DFT results

crystal & symmetry & case & method & nearest-neighbour distance dNN of Pb (neighbour: As), charge -1 [Å] & displacement of Pb from the lattice site in charge state -1 [Å] \\
\hline
CuAu-ordered GaAlAs2 & P-4m2 & Pb on Al's site, an ordered alloy & r2SCAN & 2.78 & 0.49 \\